| Formula | Space group | System | Functional | Remark | Highest phonon wavenumber at q = 0 (without LO–TO splitting) [cm-1] | experiment |
|---|---|---|---|---|---|---|
| 4H-germanium | P63/mmc | - | r2SCAN meta-GGA | without LO-TO splitting | 297 | Ge (diamond, Fd-3m): highest zone-centre phonon = 300.6 cm⁻¹ (Raman) |
| tetragonal titanium hydride | - | -0.5% biaxial strain in the (110) plane | DFT (PBEsol) | without LO-TO splitting | 1381 | - |